compound & case & functional & remark & result \\
\hline
polar orthorhombic (Pca21) Hf0.5Zr0.5O2 with Ba on 3.12% of the cation sites and compensating vacancies on 1.56% of the O sites & stress-free, one quasi-random Zr16Hf15BaO63 cell & r²SCAN+rVV10 & - & mean static permittivity (at fixed strain) 23.3; static permittivity along the long axis a (at fixed strain) 20.6; static permittivity along b (at fixed strain) 24.4; static permittivity along the polar axis c (at fixed strain) 25.0 \\
Cl on O's site in amorphous In-Ga-Zn oxide (In:Ga:Zn = 4:2:3) & at an O site originally bonded to Zn at 2.08 Å, In at 2.11 Å, In at 2.18 Å, In at 2.21 Å, Fermi level at the conduction band minimum, against ½Cl2 and ½O2 & HSE06 (relaxed in HSE06) & a learned potential made the glass; not checked against measurements; one site in one model & formation energy (charge +1) 2.33 eV; formation energy (charge -1) 4.03 eV \\
InGaZnO4 in the amorphous phase & H atom (neighbours Zn at 1.72 Å (which has 4 O), In at 2.13 Å (6 O); nearest O at 2.17 and 2.52 Å) with the most spin in its sphere at interstitial H (charge 0; as H on metal; nearest metals Zn at 1.7 Å, In at 2.1 Å, In at 2.7 Å, In at 3.1 Å and Ga at 3.3 Å) & r²SCAN & a learned potential made the glass; the structure isn't a minimum in HSE06; this form is never the stable one in HSE06 & net s spin on the atom (in its PAW sphere) 0.197 electrons \\
clean (2×1)-reconstructed Si0.75Ge0.25(001) under −1.0% epitaxial strain, matched to Si & reaction SiH4(g) → SiH3* + H* (dissociative adsorption) at the two atoms of one dimer (bare Si and bare Si), 2.36 nm² cell & r²SCAN+rVV10 & one random arrangement of the alloy & length of the new Si-Si bond in the product 2.34 Å; length of the new H-Si bond in the product 1.49 Å \\